Computed values

- Li4Mg3Bi (Im-3m): PBE (remark: doubtful: the cell and its end members may not have kept one structure) ΔH_mix relative to LiBi (P4/mmm) and LiMg (P4/mmm) -59.11 meV per atom
- Li₂MgBi (P4/mmm): PBEsol (remark: doubtful: the cell and its end members may not have kept one structure) ΔH_mix relative to LiBi (P4/mmm) and LiMg (P4/mmm) -133.7 meV per atom